Computed values

r2SCAN on r2SCAN+rVV10 geometries predicts that a surface Ta atom (bonded to 10 Ta, and to 3 C and Ru of the adsorbate; 0.1 Å above the adsorbate-free surface's top heavy atom) beside reacted Ru(EtCp)2 (split into C14H17Ru (on Ta) and H (on Ta)) on uncovered (110) face of tantalum (0.81 nm⁻² coverage) (remark: other products may be lower) has a Bader charge of Ta (ground state) of 0.60 e and a Bader charge of Ta (with the core hole, counting its charge) of -0.11 e.

r²SCAN predicts that one extra Ta atom in 7% F fluorosilicate glass (SiOF) (total charge +1, sample mean over the set of cells) (remark: the glass is a bond-switching model; a saddle is unconfirmed; an electronic state is unsure) has a Bader charge of Ta (at the transition state of migration) of 2.15 e, a net spin moment (at the transition state of migration) of 0.7 μB, a distance from Ta to its nearest atom (at the transition state of migration) of 1.86 Å and a strain energy of the glass (at the transition state of migration) of 13.34 eV.